Computed values

H-covered Ge(001)-2×1, with one P atom as the first atom's partner in its dimer, reaction H* + H* → H2(g) (recombinative desorption) at neighbouring atoms of two dimers in one row (Ge-H and Ge-H), no H on P, 2.56 nm² cell by r2SCAN+rVV10 → transition-state interatomic distance of the H–H bond made in the reaction 0.93 angstrom, TS bond length of the shorter of the two Ge–H bonds that are cleaved 1.94 angstrom, TS bond length of the longer of the two Ge–H bonds that are cleaved 1.94 angstrom, lower bound on ν<sub>imag</sub> at the transition state 166 cm-1
Si(110)-H surface, reaction H* + H* → H2(g) (recombinative desorption) at two bonded surface atoms (Si-H and Ge-H), surface cell area 1.25 nm² by r2SCAN+rVV10 (remark: other bonds change too; the surface rearranged as it relaxed) → transition-state interatomic distance of the H–H bond made in the reaction 1.09 angstrom, d(Si–H) at the TS (bond cleaved) 1.62 angstrom, d(Ge–H) at the TS (bond cleaved) 2.09 angstrom, lower bound on ν<sub>imag</sub> at the transition state 1038 cm-1
otherwise adsorbate-free Si<sub>0.75</sub>Ge<sub>0.25</sub>(001)-2×1, reaction H* + H* → H2(g) (recombinative desorption) at neighbouring atoms of two dimers in one row (Si-H and Si-H), surface cell area 2.41 nm² by r2SCAN+rVV10 (remark: one random arrangement of the alloy) → transition-state interatomic distance of the H–H bond made in the reaction 0.89 angstrom, TS bond length of the shorter of the two Si–H bonds that are cleaved 1.93 angstrom, TS bond length of the longer of the two Si–H bonds that are cleaved 2.02 angstrom, lower bound on ν<sub>imag</sub> at the transition state 308 cm-1
α-cristobalite SiO<sub>2</sub>(101) surface with 4.9 single silanol groups/nm², reaction O-SiHCl2* + H → O-SiCl2* + H2 (hydrogen abstraction by a radical; following O-H* + SiHCl3 → O-SiHCl2* + HCl; the grafted Si is bonded to one O of the surface), 1.63 nm² surface cell by r2SCAN+rVV10 → H-H distance at the transition state (a bond that the reaction forms) 1.40 Å, TS bond length of the scissile Si-H bond 1.52 angstrom, lower bound on the magnitude of the TS imaginary frequency 235 cm-1
otherwise H-terminated Si(001)-(2×1) with nonrebonded SB steps, reaction AsH2* + H* → AsH* + H2(g) (elimination from an adsorbed fragment; the group's H leaves with the other site's H, and its As atom bonds to that site) at two neighbouring atoms of a step's edge (Si-AsH2 and Si-H), surface cell area 4.73 nm² by r2SCAN+rVV10 → transition-state interatomic distance of the H–H bond made in the reaction 0.78 angstrom, R(As-Si) in the transition-state geometry, new bond 4.70 angstrom, d(As–H) at the TS (bond cleaved) 2.44 angstrom, d(Si–H) at the TS (bond cleaved) 2.33 angstrom, lower bound on ν<sub>imag</sub> at the transition state 115 cm-1
otherwise clean Ge(001)-2×1 with one As atom as the first atom's dimer partner, reaction H* + H* → H2(g) (recombinative desorption) at neighbouring atoms of two dimers in one row (Ge-H and Ge-H), surface cell area 2.56 nm² by r2SCAN+rVV10 → transition-state interatomic distance of the H–H bond made in the reaction 0.94 angstrom, TS bond length of the shorter of the two Ge–H bonds that are cleaved 1.93 angstrom, TS bond length of the longer of the two Ge–H bonds that are cleaved 1.94 angstrom, lower bound on ν<sub>imag</sub> at the transition state 197 cm-1
amorphous Si3N4 with 4.3 NH2 and 4.3 NH per nm², reaction N-H* + GeH4 → N-GeH3* + H2, 1.16 nm² cell by r2SCAN+rVV10 (remark: one patch of a glass that a learned potential made; the slab has a lower form) → H-H separation at the saddle point (bond formed in the reaction) 1.71 angstrom, Ge–N separation at the saddle point for the bond that forms 1.95 angstrom, d<sub>TS</sub>(N–H) of the bond cleaved in the reaction 1.04 angstrom, d<sub>TS</sub>(Ge–H) of the bond cleaved in the reaction 2.26 angstrom, lower bound on ν<sub>imag</sub> of the transition state 390 cm-1
amorphous Si2N2O with 1.7 NH2, 3.4 OH and 3.4 NH per nm², reaction O-H* + Si3H8 → O-SiH(SiH3)2* + H2, 1.18 nm² cell by r2SCAN+rVV10 (remark: one patch of a glass that a learned potential made; the slab has a lower form) → H-H separation at the saddle point (bond formed in the reaction) 1.27 angstrom, Si–O separation at the saddle point for the bond that forms 1.81 angstrom, d<sub>TS</sub>(O–H) of the bond cleaved in the reaction 1.08 angstrom, d<sub>TS</sub>(Si–H) of the bond cleaved in the reaction 1.89 angstrom, lower bound on ν<sub>imag</sub> of the transition state 895 cm-1, ΔE<sub>ZPE</sub> of the transition state with respect to the isolated reactants -0.09 eV